Computed values

compound  symmetry  case  functional  remark  result
orthorhombic Ga2Ag3Fe3  Pmmm  +3.38% shear strain between [010] and [001]  PET-OMat-S (machine-learned potential)  -  total energy per atom referenced to zero strain 2.798 meV atom⁻¹; σ_shear 1.762 GPa
orthorhombic Al4PAs2Sb  Pmm2  +2.4% uniaxial strain along [100]  DFT (PBE)  -  total energy per atom referenced to zero strain 4.174 meV atom⁻¹; longitudinal stress in uniaxial tension (+) or compression (−) 2.283 GPa
monoclinic AlGa2YN4  Pm  -0.8% uniaxial strain along [100]  PET-OMat-S (machine-learned potential)  -  total energy per atom referenced to zero strain 0.478 meV atom⁻¹; longitudinal stress in uniaxial tension (+) or compression (−) -1.433 GPa
CdSn3S4  R-3m  +3% uniaxial strain along [0001], other dimensions held  PET-MAD-S 1.6 (machine-learned potential)  -  total energy per atom referenced to zero strain 5.883 meV atom⁻¹; longitudinal stress in uniaxial tension (+) or compression (−) 2.612 GPa
wurtzite ZnO  P63mc  +2% uniaxial strain along [11-20], other dimensions held  DFT (PBE)  -  total energy per atom referenced to zero strain 2.661 meV atom⁻¹; longitudinal stress in uniaxial tension (+) or compression (−) 3.675 GPa
hexagonal Ge3Si  P-6m2  -2% uniaxial strain along [0001]  DFT (PBE)  -  total energy per atom referenced to zero strain 4.357 meV atom⁻¹; longitudinal stress in uniaxial tension (+) or compression (−) -3.016 GPa
ZrCd2  I4/mmm  -3% biaxial strain in the (001) plane  DFT (PBE)  doubtful  total energy per atom referenced to zero strain 11.14 meV atom⁻¹
AuCu5Sn4Bi2  Cm  -0.75% biaxial strain in the (001) plane  DFT (PBEsol)  doubtful  total energy per atom referenced to zero strain 1.270 meV atom⁻¹
CsKNO8I  I-4m2  +1.2% uniaxial strain along [110]  DFT (PBE)  -  total energy per atom referenced to zero strain 0.052 meV atom⁻¹; longitudinal stress in uniaxial tension (+) or compression (−) 0.125 GPa
TaNb5P6  Imm2  +2.4% biaxial strain in the (010) plane  PET-OMAD-S (machine-learned potential)  -  total energy per atom referenced to zero strain 14.06 meV atom⁻¹; average in-plane stress (σxx + σyy)/2 (tensile > 0) 5.995 GPa
orthorhombic ZnSiN2  -  -1.5% uniaxial strain along [010]  DFT (PBE)  -  total energy per atom referenced to zero strain 2.171 meV atom⁻¹; longitudinal stress in uniaxial tension (+) or compression (−) -4.312 GPa
monoclinic HfO2  P21/c  -3% biaxial strain in the (001) plane  PET-OMat-S (machine-learned potential)  -  total energy per atom referenced to zero strain 27.36 meV atom⁻¹; average in-plane stress (σxx + σyy)/2 (tensile > 0) -12.71 GPa
cubic ReW3  Pm-3n  -1.5% biaxial strain in the (001) plane  SevenNet-l3i5 (machine-learned potential)  -  total energy per atom referenced to zero strain 11.96 meV atom⁻¹; average in-plane stress (σxx + σyy)/2 (tensile > 0) -8.085 GPa
monoclinic GeSiO4  C2  -1.5% uniaxial strain along [001]  DFT (PBE)  -  total energy per atom referenced to zero strain 0.701 meV atom⁻¹; longitudinal stress in uniaxial tension (+) or compression (−) -0.771 GPa
MgCdZn2O4  P3m1  -2% uniaxial strain along [11-20]  PET-OMAD-S (machine-learned potential)  -  total energy per atom referenced to zero strain 1.536 meV atom⁻¹; longitudinal stress in uniaxial tension (+) or compression (−) -1.913 GPa
Ti8Si5Ge3  C2/m  -3% biaxial strain in the (100) plane  MACE-MPA-0 (machine-learned potential)  doubtful  total energy per atom referenced to zero strain 9.651 meV atom⁻¹; average in-plane stress (σxx + σyy)/2 (tensile > 0) -3.926 GPa